Simulation summary

NaAuIn2 in Cmcm by r2SCAN meta-GGA → bulk modulus K 52 GPa
Br3Ti in P-1 by HSE06 hybrid DFT → largest absolute integrated magnetization in any Ti atomic sphere 0.87 μ_B